formula; space group; system; theory; remark; electron work function [eV]
rhombohedral Al4NiPtRu2; R-3m; (11-20) face, 8.4 Å thin film; r2SCAN; -; 4.94
orthorhombic Ga4Cu2YCa; Amm2; (110) face, 8.9 Å thin film; r2SCAN+SOC; -; 3.29
Ni5Mg; -; (010)-oriented film, around 11 angstroms thick, outermost nickel swapped out for gold; r2SCAN; doubtful; 5.19
AgYMg2; -; (110)-oriented film, with a thickness of about 7 Å; r2SCAN; -; 3.64